Calculated properties

ωB97M-V//r2SCAN+rVV10 predicts that CH2 adsorbed on the hydrogen-terminated Si0.5Ge0.5(100) surface with a (2×1) dimer reconstruction and a single H on each dimer atom (adsorbed as the whole molecule, 0.82 per square nanometre) (remark: not checked against measurements; one random arrangement of the alloy; at best metastable, as a reacted form is lower in r2SCAN+rVV10; a bond of the surface opens) has an adsorption energy (negative if bound) of -3.72 eV. HSE06-D3//r2SCAN+rVV10 gives AsH3 on 4H-polytype SiC(0001) whose top Si atoms each carry one H (adsorbed as the whole molecule, 1.02 per square nanometre) (remark: not checked against measurements) an adsorption energy (negative if bound) of -0.23 eV.